LaNiSn in P-62m by r2SCAN → σ_abs/V for a small spherical nanoparticle in water at λ = 400–700 nm 12 μm²/μm³, σ_abs/V for a small spherical nanoparticle in water at λ = 700–1350 nm 3.8 μm²/μm³
YScB4 in Immm, #71 by r2SCAN → intensity reflection coefficient at 450 nm 36 %, intensity reflection coefficient at 550 nm 37 %, intensity reflection coefficient at 633 nm 33 %, intensity reflection coefficient at 650 nm 33 %
Ca2MgNi2 in C2/c, #15 by r2SCAN → dip position in the reflection spectrum 440 nm, dip reflectivity R_dip 55 %
Ag2CdIn2 in C2/m by r2SCAN → magnitude of e²qQ/h at the In site 190 MHz, maximum indium nuclear quadrupole resonance (NQR) frequency 31.7 MHz
YFe4Al8 in I4/mmm, #139 by r2SCAN → EFG tensor eigenvalue V_zz for Y 4.04 ×10²¹ V/m², (V_xx − V_yy)/V_zz at the Y site 0.00, EFG tensor eigenvalue V_zz for Fe -2.23 ×10²¹ V/m², (V_xx − V_yy)/V_zz at the Fe site 0.18
C5H16CdCl2O9P2 in P-1, #2 by r2SCAN+rVV10 → number of electrons in occupied 3p states per P atom 1.3, VBM-referenced center of mass of the occupied P 3p partial DOS -5.30 eV, number of electrons in occupied 2p states per O atom 5.0, VBM-referenced center of mass of the occupied O 2p partial DOS -3.00 eV, number of electrons in occupied 3p states per Cl atom 5.1, VBM-referenced center of mass of the occupied Cl 3p partial DOS -2.18 eV
FeTc2O8 in C2/m, #12 by r2SCAN+rVV10 → ⟨q_Bader⟩(Fe) 1.81 e, ⟨q_Bader⟩(Tc) 2.59 e, ⟨q_Bader⟩(O) -0.87 e
Y2Pt3GeSi4 in P-4m2, #115 by r2SCAN → real part of the dielectric constant at a wavelength of 633 nm 4.1, absorptive part ε_2 of the complex permittivity for 633 nm light 20